{"formula": "Au1 Ba6 Zn5", "sg": "Cmmm", "xc": "r2SCAN", "unscreened plasma frequency [eV]": 3.80, "Fermi velocity vF (rms) [×10⁵ m/s]": 4.86, "interconnect figure of merit ρλ [×10⁻¹⁶ Ω m²]": 17.7, "minimum unscreened plasma frequency [eV]": 3.66, "plasma frequency along the direction where it is highest [eV]": 4.01, "ρλ along the most favorable axis [×10⁻¹⁶ Ω m²]": 15.4}
{"formula": "Ba4 Cu3 O9 Y1", "sg": "Pm-3n", "xc": "r2SCAN", "Bader partial charge averaged over Ba sites [e]": 1.54, "Bader partial charge averaged over Y sites [e]": 2.16, "Bader partial charge averaged over Cu sites [e]": 1.01, "Bader partial charge averaged over O sites [e]": -1.26}
{"formula": "C8H16I4O4U", "sg": "P21/c", "xc": "r2SCAN+rVV10", "distance between the nearest hydrogen and carbon atoms [Å]": 1.09, "distance between the nearest carbon and oxygen atoms [Å]": 1.42, "distance between the nearest uranium and oxygen atoms [Å]": 2.36, "distance between the nearest uranium and iodine atoms [Å]": 2.98}
{"formula": "Mn3(SeO3)4", "sg": "P-1", "xc": "r2SCAN+U+rVV10", "E_VBM − E_VBM(opposite spin) [eV]": 1.18, "E_CBM(opposite spin) − E_CBM [eV]": 1.81}
{"formula": "Ag3 Al1 In4 La2", "sg": "P-4m2", "xc": "r2SCAN", "unscreened Drude ħω_p [eV]": 4.36, "minimum Drude plasma frequency over polarization directions [eV]": 3.33, "lowest plasmon energy [eV]": 11.38, "Q_LSP (−ε′/ε″) at 633 nm": 0.16, "solar absorptivity of the opaque material [%]": 42, "daylight transmission at 10 nm thickness [%]": 27}
{"formula": "Ba1 Hg2 Rb2 S4", "sg": "C2/m", "xc": "r2SCAN + SOC", "spin-splitting energy ΔE (VB) [meV]": 0.00, "valence-band spin-splitting strength αv [eV Å]": 0.00, "spin-orbit-induced spin splitting in the conduction band [meV]": 0.00, "linear spin-splitting coefficient of the conduction band [eV Å]": 0.00}
{"formula": "Co1 Hf1 Mg1 Ni1", "sg": "F-43m", "xc": "r2SCAN", "interband part of Im ε(ω) at a photon energy of 3 eV": 12, "interband part of Im ε(ω) at a photon energy of 5 eV": 9.2}
{"formula": "Bi2 Mg1 Rb2 Yb1", "sg": "P-4m2", "xc": "r2SCAN+rVV10", "distance to the convex hull [meV per atom]": 0.0, "cohesive energy (E_coh) [eV atom⁻¹]": 2.53, "ρ [g/cm³]": 5.72, "formation energy per atom including spin-orbit coupling [eV atom⁻¹]": -0.699}
{"formula": "Au1 In1 Se2", "sg": "P4_2/m", "xc": "r2SCAN+rVV10", "distance between the nearest gold and selenium atoms [Å]": 2.42, "distance between the nearest indium and selenium atoms [Å]": 2.64}
{"formula": "K1 O6 Rh1 Te1", "sg": "P312", "xc": "r2SCAN", "distance to the convex hull [meV per atom]": 48, "cohesive energy (E_coh) [eV atom⁻¹]": 3.96, "ρ [g/cm³]": 4.35, "formation energy per atom including spin-orbit coupling [eV atom⁻¹]": -1.111}
{"formula": "Ga4 Ir1 Sr1", "sg": "Cmcm", "xc": "r2SCAN", "electric field gradient Vzz at Sr [×10²¹ V/m²]": 3.96, "quadrupole asymmetry parameter for strontium": 0.01, "Sr quadrupolar coupling constant CQ (absolute value) [MHz]": 29.2, "highest ν_NQR(Sr) [MHz]": 4.87}
{"formula": "Sc5WRu6", "sg": "Cmmm", "xc": "r2SCAN", "unscreened Drude ħω_p [eV]": 5.43, "minimum Drude plasma frequency over polarization directions [eV]": 5.27, "lowest plasmon energy [eV]": 11.70, "solar absorptivity of the opaque material [%]": 44, "daylight transmission at 10 nm thickness [%]": 19, "width of the energy range where the principal components of Re ε differ in sign [eV]": 0.00}